Computed values

| formula | symmetry | case | theory | remark | result |
|---|---|---|---|---|---|
| anion dissociation (CHFCl⁻ → CHCl + F⁻, gas phase) | - | - | ωB97M-V//ωB97X-D3(BJ) | not checked against measurements; a ground state's spin is unsure | 0 K dissociation energy 2.63 eV |
| amorphous In-Ga-Zn oxide (In:Ga:Zn = 2:1:1) | - | O atom (bonded to 2 In and 1 Zn at 1.97 to 2.12 Å), defect-free, quenched sample 1 | r2SCAN with semicore states | such values missed their lab check; a learned potential made the glass | ¹⁷O quadrupole coupling constant (C_Q) 5.92 MHz |
| acac_ad + NH3_ad → Hacac_ad + NH2_ad on the (111) surface of Mo | - | Hacac: acetylacetone (enol), acac: acetylacetonate | rev-vdW-DF2 | not checked against measurements | reaction energy at infinite separation of the adsorbed species 0.40 eV |
| NaSn5 | P-421m | r2SCAN structure | PBEsol + Boltzmann transport with a constant mean free path | not checked against measurements | orbital MR (B ⊥ I, Bλ = 100 T nm, three-axis average) 3.2 %; orbital MR (B ⊥ I, Bλ = 1000 T nm, three-axis average) 100 %; orbital contribution to the longitudinal magnetoresistance at Bλ = 100 T nm, averaged over x, y and z 1.1 %; orbital contribution to the longitudinal magnetoresistance at Bλ = 1000 T nm, averaged over x, y and z 14 % |
| clean, 2×1-reconstructed (001) face of silicon | - | band of the symmetric Si-H stretch of SiH3 bonded to Sn (one mode per cell) at the reacting site after the step SiH4(g) → SiH3* + H* (at the two atoms of one dimer (bare Si and bare Sn)), 2.4 nm² surface cell | rev-vdW-DF2 | not checked against measurements; the product may have lower forms | IR band intensity per simulation cell (electric field along the surface normal) 6.7 km/mol |
| wurtzite GaN doped with 16.7% B on the cation sites | - | (0001) epitaxial film, biaxial strain of 0%, alloy modelled by one Ga40B8N48 SQS, spatially uniform P reversal passing through hexagonal BN-like layers | r2SCAN+rVV10 | this method missed its lab check; real films switch at far lower fields | intrinsic switching field from the maximum slope of the energy path, forward 37.9 MV/cm; intrinsic coercive field from max. dE/dP along the path, backward switching 36.5 MV/cm |
| a-InGaZnO4 at a low density of 5.24 g/cm³ | - | In atom (bonded to 6 O at 2.14 to 2.29 Å), sample 6, generated by quenching, no defect introduced | DFT (r2SCAN) | such values missed their lab check, which had only other elements; a learned potential made the glass | ¹¹⁵In quadrupolar coupling constant C_Q 100 MHz; electric-field-gradient (EFG) asymmetry η 0.29 |
| monoclinic P21/c Hf0.5Zr0.5O2 co-doped with La (12.5%) and W (6.25%) on the cation sublattice | - | no applied stress, one SQS realization with cell contents Hf13Zr13La4W2O64 | r2SCAN+rVV10 | the monoclinic phase is strongly distorted | average transverse effective charge Z*T of La 4.30 e; average transverse effective charge Z*T of Hf 5.29 e; average transverse effective charge Z*T of Zr 5.33 e; average transverse effective charge Z*T of W 7.26 e; average transverse effective charge Z*T of O -2.65 e |
| dissociation of gaseous CH2FCHF2 into CHF2 and CH2F | - | parent molecule: 1,1,2-trifluoroethane | ωB97M-V//ωB97X-D3(BJ) | not checked against measurements | BDE at 0 K 4.01 eV |
| hydrogen interstitial (H_i) in amorphous In-Zn oxide with In:Zn = 5:1 | - | 174-atom model no. 5, EF = E_CBM, chemical potential from ½H2 | HSE06 (relaxed in HSE06) | a learned potential made the glass; the activation energy is too high, to judge by measurements | E_form,min + E_mig (long-range), charge +1 -0.22 eV |
| TiN(100) (clean surface) | - | reaction TiCl4 → TiCl3* + Cl* at a full inhibitor layer of butanethiol (bound by BuSH → C4H9S* + ½ H2; 5.6 per nm²), surface cell area 1.78 nm², p = 10 Pa | transition-state theory on r2SCAN+rVV10 | not checked against measurements; from a constrained structure, not a true saddle; the inhibitors move aside, over an unknown barrier; the reference layer relaxed to a lower form; the top may be a constrained point on the way into the layer; with estimated vibrations | Ea(from adsorbed state, 250 °C) in the Arrhenius rate law 2.69 eV; log₁₀ of the Arrhenius prefactor for the surface reaction starting from the adsorbed state, in s⁻¹, at 250 °C 12.1; log10 of the rate constant from the adsorbed state in s⁻¹ at 250 °C -13.8; log10 of forward reaction events per site per second at 250 °C, disregarding the reverse reaction -23.2 |
| α-MoSi2 | - | S-for-Si substitution | DFT-PBEsol | not checked against measurements | lowest eigenvalue of the elastic dipole tensor (positive for lattice expansion) -1.9 eV; intermediate eigenvalue of the elastic dipole tensor (positive for lattice expansion) 1.7 eV; highest principal component of the elastic dipole tensor, P_max (positive for expansion of the host) 1.7 eV |
| AlN(10-10) surface with every top-layer Al capped by one NH2 and every top-layer N capped by one H | - | reaction N-H* + N-AlCl2* → (N)2AlCl* + HCl (later ligand exchange; following N-H* + AlCl3 → N-AlCl2* + HCl; the grafted Al is bonded to one N and two NH2 of the surface), 0.93 nm² supercell | transition-state theory on ωB97M-V//r2SCAN+rVV10 | r2SCAN+rVV10 missed its lab check on barriers; may be largely strain; other bonds change too; the products lie above the transition state; the saddle may be that of another motion | log k (base 10, s⁻¹), 100 °C -13.0; log k (base 10, s⁻¹), 200 °C -7.4; log k (base 10, s⁻¹), 300 °C -3.8; log k (base 10, s⁻¹), 400 °C -1.2 |
| dissociation of adsorbed SiH3Cl into SiH2Cl* and H* on Si-terminated Mo5Si3(110) | - | - | rev-vdW-DF2 | the barrier may be too low, as DFT didn't follow the whole path; it probably has a faster way to split | transition-state Si–H bond length for the bond being broken 1.83 angstrom; ν‡ (magnitude of the imaginary frequency, fixed slab) 123 cm^-1; net Bader charge of the adsorbate at the transition state -0.43 e; zero-point energy correction to the forward activation energy -0.02 eV |
| fluorinated α-Al2O3(1-102), with 8.2 terminal F and 8.2 bridging F per nm² | - | surface F atom (bonded to 3 Al; 1.5 Å below the surface's top heavy atom; one of 10 alike) | r2SCAN ΔSCF on r2SCAN+rVV10 geometries | its lab check passed, but had no case like this; the surface is metastable, as it has a lower form | EB(F 1s) (E_vac = 0, calibrated to one experimental line) 696.48 eV |
| reaction TiI4* + SiH3* → TiI3* + SiH3I* on Si/Ti-terminated C54-TiSi2(131) (axes a < b < c) | - | - | r2SCAN+rVV10//rev-vdW-DF2 | the same calculation in rev-vdW-DF2 missed its lab check; the saddle has no imaginary mode on a rigid slab | barrier height from the separately adsorbed reactants 1.56 eV |
| the gas-phase dissociative electron attachment e⁻ + W(O)H → WO + H⁻ | - | - | CCSD(T)//ωB97X-D3(BJ) | not checked against measurements; some of this molecule's thresholds have a large triples correction; a ground state's spin is unsure | 0 K thermochemical threshold energy 1.85 eV |
| TaNI adsorbed on N-terminated ε-TaN(10-11) | - | - | rev-vdW-DF2 | - | d(Ta_ads–N_surf), shortest 1.97 angstrom; shortest Ta_ads–Ta_surf distance 2.86 angstrom; d(N_ads–Ta_surf), shortest 2.11 angstrom; Ta–I bond distance in the adsorbate 2.68 angstrom; Ta–N bond distance in the adsorbate 1.89 angstrom |
| beta-Si3N4 | - | Sn-for-Si substitution, charge -1, spin 1/2, about Cs symmetry, nucleus: Sn with 4 N at 2.03 to 2.11 Å, part of the defect and with the most spin | DD-PBE0 on HSE06 geometries | this charge is never the stable one; the isotropic part lacks core polarization | Fermi contact term of the ¹¹⁹Sn hyperfine interaction -11395 MHz; anisotropic part (A∥ − a)/2 of the ¹¹⁹Sn hyperfine interaction -201 MHz |
| gallium nitride (GaN) | - | As interstitial, most stable configuration on the diffusion path | hybrid DFT (HSE06) | a rival form or path lies close; not checked against measurements | defect relaxation volume in charge state +3 at EF = E_VBM 22.5 Å³; V_rel (q = +3, EF = CBM) 40.8 Å³ |
| gas-phase reaction AlHMe2 + HF → AlMe2F + H2 | - | - | ωB97M(2)//PBE0-D3(BJ) | - | 298 K reaction enthalpy -181.3 kJ mol⁻¹ |
| amorphous multicomponent oxide with In, Ga and Zn cations in a mole ratio of 1:1:2 | - | O atom (bonded to 1 Ga and 2 Zn; 3.88 Å from the defect) at an O vacancy holding one H (charge +1; as H on metal; the missing O was bonded to 2 In and 2 Zn; nearest metals Zn at 1.9 Å, In at 2.1 Å, In at 2.5 Å, Zn at 3.0 Å and Ga at 3.4 Å) | DFT (r2SCAN) | not checked against measurements; a learned potential made the glass; without the cell's charged background, about 0.2 eV higher per unit of positive charge; with the core hole its sign may differ | initial-state O 1s core-level binding energy shift relative to the O average in the defect-free film -0.30 eV; O 1s binding energy shift in the initial-state approximation, relative to the same atom without the defect 0.10 eV |
| AlCl3 on clean amorphous HfO2 | - | adsorbed without dissociation, 0.84/nm² | rev-vdW-DF2//r2SCAN+rVV10 | not checked against measurements; one small patch, and a learned potential made the glass | adsorption energy E_ads, with ½ E(Al2Cl6) as the adsorbate reference -2.65 eV |
| β-Ga2O3 | C2/m | Ca-for-Ga substitution, 4i lattice site, nearest-neighbour shell of 6 O atoms, mean separation 2.00 Å | hybrid DFT (HSE06) | a lower state may be missing; not checked against measurements | 300 K emission peak width (FWHM) for capture of a CBM electron by the 0 charge state 0.70 eV |
| process e⁻ + GaF(OH)2 → GaF(OH) + OH⁻ (dissociative attachment, gas phase) | - | - | ωB97M-V//ωB97X-D3(BJ) | not checked against measurements | 0 K thermochemical threshold energy 2.53 eV |
| gallium phosphide (GaP) | - | F interstitial | DD-RSH-CAM | a lower state may be missing; this method missed its lab check | (−1/+1) transition level above the valence band 0.62 eV; (−1/+1) transition level below the conduction band 1.69 eV |
| the reaction CH3CH* → CH2CH* + H* on Mo/N-terminated β-Mo2N(001) | - | - | optB88-vdW//rev-vdW-DF2 | the same calculation in rev-vdW-DF2 missed its lab check | ETS − EIS, with the adsorbed reactant as initial state 0.42 eV |
| displacement of H2O from [Ru(H2O)6]³⁺ by C2H3N3 to form [Ru(C2H3N3)(H2O)5]³⁺ in aqueous solution | - | ligand, in any protonation state: 1,2,3-triazole | ωB97M-V/SMD//B3LYP-D4 with no outer waters | this method missed its lab check; the method's mean absolute error on like measurements is 8.1 log units | log10 of the complex formation constant at 25 °C 8.7; standard-state reaction Gibbs free energy (25 °C) -49.8 kJ mol⁻¹ |
| C2HCl3⁺ → Cl⁺ + CHClCCl in the gas phase | - | parent molecule: trichloroethylene | ωB97M-V//ωB97X-D3(BJ) | not checked against measurements | 0 K dissociation energy 7.64 eV |
| amorphous HfO2 on monolayer MoS2 | - | O atom (bonded to 1 H at 1.01 Å and 3 Hf at 2.23 to 2.28 Å; bonded to the added H; 3.7 Å into the amorphous HfO2 from the interface) at interstitial H (charge +1; 3.7 Å into the amorphous HfO2 from the interface) in a stack | HSE06 ΔSCF on HSE06+D3(BJ) geometries | atoms' shifts narrowly missed their lab check; one small model of the interface | EB − ⟨EB⟩ for O 1s (average taken inside the amorphous HfO2 without the defect) 1.22 eV |
| tetragonal intermetallic YCoIn5 | P4/mmm | r2SCAN-optimized geometry | r2SCAN + spin-orbit coupling + Boltzmann transport with a constant mean free path | the same calculation in r2SCAN missed its lab check | apparent carrier concentration from the magnitude of the mean Hall coefficient at 295 K 5.27 ×10²² cm⁻³; Hall mobility per nm of mean free path at 295 K 0.606 cm² V⁻¹ s⁻¹ |
| H2O adsorption complex on clean Pd(111) | - | adsorbed without dissociation, 0.95/nm² | r2SCAN+rVV10 | - | length of the shortest adsorbate-to-surface O-Pd bond 2.32 angstrom; largest change in O–H bond distance upon adsorption 0.007 angstrom |